{"formula": "tetragonal Sr₃La₂O₆", "sg": "I4/mmm", "xc": "DFT-r2SCAN", "heat of formation [eV atom⁻¹]": -2.99}
{"formula": "Sc2S3", "sg": "C2/c", "experiment": "Sc2S3 (Fddd): formation enthalpy = -1171.5 kJ/mol (298 K)", "xc": "DFT-PBEsol", "heat of formation [eV atom⁻¹]": -1.97}
{"formula": "tetragonal LaPt₂As₂", "sg": "I4/mmm", "xc": "PET-OMAD-S (machine-learned potential)", "heat of formation [eV atom⁻¹]": -0.85}
{"formula": "trigonal CdSiTeO₆", "sg": "P312", "xc": "RPA@r²SCAN", "heat of formation [eV atom⁻¹]": -1.83}
{"formula": "MgLa4Zn", "sg": "P4/mmm", "xc": "DFT-PBEsol", "heat of formation [eV atom⁻¹]": -0.10}
{"formula": "tetragonal AgZn₂InO₄", "sg": "I-42m", "xc": "DFT-PBEsol", "heat of formation [eV atom⁻¹]": -1.12}
{"formula": "CrB-type VB", "experiment": "formation enthalpy = -138.49 kJ/mol (298 K)", "xc": "RPA@r²SCAN", "heat of formation [eV atom⁻¹]": -0.84}
{"formula": "orthorhombic BaCaAuAg", "sg": "Amm2", "xc": "PET-OMAD-S (machine-learned potential)", "heat of formation [eV atom⁻¹]": -0.45}
{"formula": "tetragonal CdPbAs₂", "sg": "P-4m2", "xc": "vdW-DF2", "heat of formation [eV atom⁻¹]": -0.01}
{"formula": "orthorhombic ZnNiO₂", "sg": "Pmmm", "xc": "DFT-PBEsol", "heat of formation [eV atom⁻¹]": -0.99}
{"formula": "orthorhombic LaAuZn₂Al", "sg": "Imm2", "xc": "DFT-r2SCAN", "heat of formation [eV atom⁻¹]": -0.58}
{"formula": "Ta2MoSe4Te2", "sg": "P3m1", "xc": "optB88-vdW", "remark": "doubtful: it includes the strain energy of another functional's geometry", "heat of formation [eV atom⁻¹]": -0.61}
{"formula": "rhombohedral Cu₂GaBiO₆", "sg": "R3", "xc": "DFT-PBEsol", "heat of formation [eV atom⁻¹]": -0.95}
{"formula": "orthorhombic BeZn₃SeTe₃", "sg": "Pmm2", "xc": "DFT-r2SCAN", "heat of formation [eV atom⁻¹]": -0.59}
{"formula": "tetragonal TaAu₂Cu", "sg": "P4mm", "xc": "DFT-PBEsol", "heat of formation [eV atom⁻¹]": -0.03}
{"formula": "orthorhombic LaAuSe₂", "sg": "Pnnm", "xc": "DFT-r2SCAN", "heat of formation [eV atom⁻¹]": -1.48}